DFT results

Calculations on the band of the bend of OH bonded to Si (the highest in wavenumber of 3 such; one mode per cell) at the reacting site before the step O-H* + (O)2Hf(NEtMe)2* → (O)3Hf(NEtMe)* + HNEtMe (earlier: Hf(NEtMe)4 binds at O-H and loses NEtMe as HNEtMe, then the grafted group loses NEtMe as HNEtMe to another O-H) on a-SiO₂ (4.1 OH/nm²) (simulation cell of 1.5 nm²) with GGA-PBEsol (remark: not checked against measurements; one small patch, and a learned potential made the glass) yield an infrared intensity (per cell, field normal to the surface) of 19 km/mol.
Calculations on a nearest-neighbor Hᵢ–W(Hf) pair in monoclinic HfO₂ (total spin moment of 1 μB in the -2 charge state and 0 μB in the -3 charge state) with r2SCAN meta-GGA (remark: such energies were too low in their lab check) yield a vertical photoionization energy (electron release from charge -3) of 1.02 eV.